{"compound": "bare (110)-oriented molybdenum surface", "system": "surface Mo atom (bonded to H and 10 Mo, and to C of the adsorbate; level with the adsorbate-free surface's top heavy atom; one of 2 alike) beside the adsorbed product of the step Pt(MeCp)Me3 → Pt(MeCp)Me2* + Me*, θ = 0.89 nm⁻²", "method": "r2SCAN+rVV10", "remark": "the product may have lower forms", "bond distance R(Mo–H) [Å]": 2.14, "shortest Mo–Mo bond length [Å]": 2.65, "longest Mo–Mo bond length [Å]": 3.18, "interatomic distance of the Mo-C bond (substrate to adsorbate) [Å]": 2.39}